Task: estimate the HSE06 on r²SCAN+rVV10 geometries result for a free-standing (110) film of 8 cation layers cut from monoclinic (P21/c) HfO2 (at -3% biaxial strain, bare) (remark: this method missed its lab check; the k-mesh can miss a band edge).
Answer: depth of the bulk valence band maximum below the average of the two surface vacuum levels 7.13 eV

Q: What does r²SCAN give for an In atom (bonded to 5 O; 3.70 Å from the defect) at interstitial H (charge -1; as H on metal; nearest metals In at 1.8 Å, Zn at 2.7 Å, Zn at 2.7 Å, Ga at 2.9 Å and Ga at 3.3 Å) in amorphous InGaZnO4 of low density (5.24 g/cm³) (remark: such values missed their lab check, which had only other elements; a learned potential made the glass; usually not the lowest form at this charge)?
A: The ¹¹⁵In quadrupolar coupling constant C_Q is 176 MHz and the asymmetry parameter η of the electric field gradient tensor is 0.26.

Task: estimate the RPBE//rev-vdW-DF2 result for the reaction chd* → cyclo[CH2CHCHCHCHCH]* + H* on Si-terminated C54-TiSi2(111) (chd: 1,3-cyclohexadiene) (remark: the reactant is unbound in this method, so this means little).
Answer: activation barrier relative to the adsorbed reactant 0.73 eV

Task: estimate the scalar-relativistic ωB97M-V result for an isolated neutral H–H atom pair (lowest state found, head-on (180° c.m. scattering), c.m. energies) (remark: not checked against measurements).
Answer: apsis of the collision at 1 eV 0.3902 Å, apsis of the collision at 3 eV 0.3572 Å, apsis of the collision at 10 eV 0.2844 Å, apsis of the collision at 30 eV 0.1916 Å and apsis of the collision at 100 eV 0.0963 Å